DFT results

transition-state theory on rev-vdW-DF2//r²SCAN+rVV10 gives the reaction O-H* + Ru(C6H6)(chd) → O-Ru(C6H6)(chd·H)* (Ru(C6H6)(chd) = (benzene)(1,3-cyclohexadiene)ruthenium) at a full inhibitor layer of bis(dimethylamino)dimethylsilane (bound by SiMe2(NMe2)2 + H* → SiC4H12N* + C2H7N; 2.1 per nm²), less one molecule per cell, on amorphous SiO₂ with 4.1 OH/nm² (lateral cell area 1.45 nm², under 10 Pa of gas) (remark: not checked against measurements; from a constrained structure, not a true saddle; one patch of a glass that a learned potential made; the product can fall back, so it assumes a further step that takes 1 s; the reference layer relaxed to a lower form; the slab has a lower form; with estimated vibrations) a log10 of the net rate per site in s⁻¹, ignoring competing reactions (150 °C) of -16.4, a log10 of the net rate per site in s⁻¹, ignoring competing reactions (250 °C) of -15.1 and a log10 of the net rate per site in s⁻¹, ignoring competing reactions (350 °C) of -15.1.
transition-state theory on rev-vdW-DF2//r²SCAN+rVV10 gives the reaction [C2H2N3]* + HfCl4 → Cl* + [C2H2N3]HfCl3 at a full inhibitor layer of 1,2,4-triazole (bound by triazole + NH2* → C2H2N3* + NH3; 3.4 per nm²), less one molecule per cell, on amorphous Si3N4 with 4.3 NH2 and 4.3 NH per nm² (1.16 nm² cell, gas at 10 Pa) (remark: not checked against measurements; from a constrained structure, not a true saddle; its edge-sharing tetrahedra may be unusually reactive; one patch of a glass that a learned potential made; the slab has a lower form; with estimated vibrations) a log10 of the net rate per site in s⁻¹, ignoring competing reactions (150 °C) of -13.7, a log10 of the net rate per site in s⁻¹, ignoring competing reactions (250 °C) of -8.6 and a log10 of the net rate per site in s⁻¹, ignoring competing reactions (350 °C) of -5.1.